First-principles data

- an O vacancy near the interface of Al2O3 on In-terminated InP(001), 0.1 Å into the amorphous Al2O3 from interface 1, the upper cation-terminated (001) face of InP against Al2O3, at a site bonded to 1 Al + 2 In: HISS (remark: one site in one model; includes a wider rearrangement of the stack; not converged with the cell's size; a lower structure may be missing; the same calculation in HSE06 missed its lab check) Fermi level position above the InP VBM where the stable charge state changes between +2 and 0 0.58 eV